DFT results

r2SCAN+rVV10 predicts that tetragonal AuSn3Te2 (space group #139) has an Au 5d contribution to N(EF) in states per eV per Au atom of 0.076, a Sn 5s contribution to N(EF) in states per eV per Sn atom of 0.090, a Sn 5p contribution to N(EF) in states per eV per Sn atom of 0.37, a Te 5s contribution to N(EF) in states per eV per Te atom of 0.020 and a Te 5p contribution to N(EF) in states per eV per Te atom of 0.24. DFT-r2SCAN gives the 119Sn Mössbauer spectrum of La2SnO5 (space group Pnma) a δIS (Sn, rel. to CaSnO3 or SnO2) of 0.20 mm/s, a Sn quadrupole splitting of 0.62 mm/s, a tin electric field gradient (Vzz) of -6.60 ×10²¹ V/m² and a Sn-site field-gradient asymmetry parameter of 0.94. r2SCAN+U predicts that monoclinic Cs2RbNpBr6 (space group #14) has a μ_0M_s of 0.11 T. r2SCAN+rVV10 predicts that monoclinic Ba8IrAu2 (space group #12) has an occupation n_5p per Ba atom of 6.0, an occupied Ba 5p band centre relative to EF of -14.38 eV, an occupation n_5d per Ir atom of 8.8, an occupied Ir 5d band centre relative to EF of -1.99 eV, an occupation n_5d per Au atom of 9.8 and an occupied Au 5d band centre relative to EF of -4.85 eV. r2SCAN+rVV10 shifted to the HSE06 gap predicts that monoclinic Fr2GaAlSe4 (space group #5) has a refractive index n at 589 nm for polarisation normal to (100) of 2.13, an index of refraction for b-polarized light (589 nm) of 2.14 and a refractive index n in the crystallographic c direction at λ = 589 nm of 2.24. DFT-r2SCAN gives La2Pd4CuGa3 (space group P-4m2) (remark: metallic, and in good metals electrons carry most of the heat) a Pugh ratio (K/G) of 6.47, a speed of longitudinal sound waves of 3.92 km s⁻¹, a vt of 1.40 km s⁻¹, a vm of 1.59 km s⁻¹, a Debye temperature of 177 K and a minimum lattice thermal conductivity κ_min of 0.52 W m⁻¹ K⁻¹. DFT-r2SCAN gives tetragonal TiMnAl2 (space group #123) a μ_0M_s of 0.60 T and a spin polarization at the Fermi level of -30 %. DFT-r2SCAN predicts that tetragonal FeCo5Ga2 (space group #139) has a site-resolved magnetic moment (Fe) of 3.04 μB and a site-resolved magnetic moment (Ga) of -0.05 μB. DFT-r2SCAN predicts that monoclinic Pd2Cu2Au3 (space group #12) has an average interband ε₂ between 800 and 2500 nm of 28. r2SCAN+rVV10 gives monoclinic SrH2Cl2 (space group #12) an occupation n_1s per H atom of 1.0, a VBM-referenced center of mass of the occupied H 1s partial DOS of -3.04 eV, an occupation n_3p per Cl atom of 5.8 and a VBM-referenced center of mass of the occupied Cl 3p partial DOS of -0.80 eV. DFT-HSE06 predicts that triclinic C7H5NO4 (space group #2) has a calculated electronic band gap of 3.81 eV. DFT-r2SCAN gives monoclinic Ca3Al2Si4 (space group #12) an occupation n_3p per Al atom of 2.2, an occupied Al 3p band centre relative to EF of -4.56 eV, an occupation n_3p per Si atom of 3.5 and an occupied Si 3p band centre relative to EF of -2.89 eV.